First-principles data

CaPb$_3$N in Pm-3m by DFT (PBE) => net magnetic moment μ 0.09 μB per atom
ordered Cs$_{0.25}$Li$_{0.75}$Cl in I-4m2 by r²SCAN+rVV10 => D$_{calc}$ 2.61 g/cm3, formation energy ΔE$_{cp}$ relative to the most competing phases 30 meV/atom, E$_{coh}$ per atom 3.51 eV per atom
NaYbO$_2$ in R-3m by r2SCAN meta-GGA => D$_{calc}$ 7.18 g/cm3, formation energy ΔE$_{cp}$ relative to the most competing phases -142 meV/atom, E$_{coh}$ per atom 5.01 eV per atom
KLi2AuO2 in Pnnm by r2SCAN meta-GGA => electronic contribution to the dielectric constant from r2SCAN 3.97
FeAlO$_2$(OH)$_2$ in Pm by r2SCAN meta-GGA => D$_{calc}$ 3.99 g/cm3, formation energy ΔE$_{cp}$ relative to the most competing phases 47 meV/atom, E$_{coh}$ per atom 4.96 eV per atom
NaH$_6$AsO$_6$ in R3 by r²SCAN+rVV10 => volume per atom 8.0 A^3/atom
Fe3O4 in C2/m by r²SCAN+U => D$_{calc}$ 5.06 g/cm3, formation energy ΔE$_{cp}$ relative to the most competing phases 66 meV/atom; vs expt.: Fe3O4 (magnetite, Fd-3m): density 5.17 g/cm³ (specific gravity)
potassium trichloronickelate(II) in R-3c by r²SCAN+U+rVV10 => net magnetic moment μ 0.00 μB per atom